Calculated properties

The band of the Si-O stretch of OH bonded to Hf and Si (mixed with the motion of the slab's own bonds; one mode per cell) at the reacting site after the step B-O-H* + HfCl4 → B-O-HfCl3* + HCl (earlier: BCl3 binds at O-H and loses Cl as HCl, then H2O replaces the grafted group's Cl with OH, releasing HCl (twice)) on α-cristobalite SiO2(101) surface with 4.9 single silanol groups per nm² (in-plane cell area of 1.6 nm²) was studied in PBEsol (remark: not checked against measurements; the product may have lower forms), where its per-cell infrared absorption intensity for light polarized normal to the surface equals 150 km/mol.